Q: What does RPBE//rev-vdW-DF2 give for the reaction MoI* → Mo* + I* on Mo(110) precovered with 14.3 Si per nm² (1.12 nm² cell) (remark: the surface itself rearranges; the layer rearranges into a higher form than its reference, and a lower one may exist; the top lies below the separated reactants or products)?
A: The ETS − E(separately adsorbed products) is -0.34 eV and the coverage-induced shift of the transition-state energy from its clean-surface value, both relative to the gas phase is -0.18 eV.

Task: estimate the RPBE//rev-vdW-DF2 result for the reaction CH4* → CH3* + H* on Rh(111) precovered with 6.0 CH3 per nm² (1.01 nm² cell) (remark: the search may have missed a lower arrangement of the layer).
Answer: ETS − E(separately adsorbed products) 0.28 eV, ETS − E(gas-phase reactant) 1.10 eV and coverage-induced shift of the transition-state energy from its clean-surface value, both relative to the gas phase 0.07 eV

Q: What does RPBE//rev-vdW-DF2 give for the reaction C2* → 2 C* on Ru(0001) precovered with 11.8 F per nm² (slab cell with a surface area of 1.02 nm²) (remark: the barrier may be too high, as the path starts above the reactants' lowest state)?
A: The ETS − E(separately adsorbed products) is 1.87 eV and the coverage-induced shift of the transition-state energy from its clean-surface value, both relative to the gas phase is 3.36 eV.